Simulation summary

Ge(100)-(2×1) surface made up of H–Ge–Ge–SH dimers with all SH groups on one side of the row, band of the bend of SH bonded to Ge (4 modes per cell), in-plane cell area of 1.3 nm²
functional: PBEsol
remark: not checked against measurements
infrared intensity (per cell, field normal to the surface): 1.3 km/mol

α-cristobalite SiO2(101) with 4.9 NH2 per nm², band of the scissor of NH2 bonded to Si (the higher in wavenumber of 2 such; 4 modes per cell), 1.6 nm² cell
functional: r²SCAN+rVV10
remark: not checked against measurements; one of several forms of this termination
infrared intensity (per cell, field normal to the surface): 120 km/mol

clean Si(111)-2×2 with adatoms, band of the antisymmetric B-H stretch of BH3 bonded to Si (2 modes per cell) at the reacting site after the step B2H6(g) → BH3* + BH3(g) (at an adatom and the nearest rest atom (bare Si and bare Si)), 1.5 nm² cell
functional: PBEsol
remark: not checked against measurements; the product may have lower forms; rough, from few k-points
infrared intensity (per cell, summed over both in-plane directions): 490 km/mol

β-Si3N4(0001) with 6.0 NH2/nm² and 6.0 NH/nm², band of the antisymmetric C-H stretch of CH3 bonded to Si (2 modes per cell) at the reacting site after the step N-H* + SiMe2(NMe2)2 → N-SiMe(NMe2)2* + CH4, in-plane cell area of 1.5 nm²
functional: r²SCAN+rVV10
remark: not checked against measurements; the product may have lower forms
infrared intensity (per cell, field normal to the surface): 7.5 km/mol

hydroxylated m-HfO2(-111) surface (OH coverage: 2.3 nm⁻² terminal, 2.3 nm⁻² bridging), band of the bend of OH bonded to Hf (mixed with the torsion of OH bonded to Hf; the lower in wavenumber of 2 such; one mode per cell) at the reacting site after the step Mo(CO)6 → Mo(CO)5* + CO, in-plane cell area of 1.3 nm²
functional: PBEsol
remark: not checked against measurements; the product may have lower forms; less sure, as it couples to atoms that were held
infrared intensity (per cell, field normal to the surface): 6.3 km/mol

hydroxyl-covered (0001) face of alpha-Al2O3 with 15.3 bridged OH groups/nm², band of the bend of OH bonded to two Al (the 2nd highest in wavenumber of 4 such; 2 modes per cell) at the reacting site before the step O-H* + O-MoF5* → (O)2MoF4* + HF (earlier: MoF6 binds at O-H and loses F as HF), in-plane cell area of 1.4 nm²
functional: PBEsol
remark: not checked against measurements
infrared intensity (per cell, field normal to the surface): 11 km/mol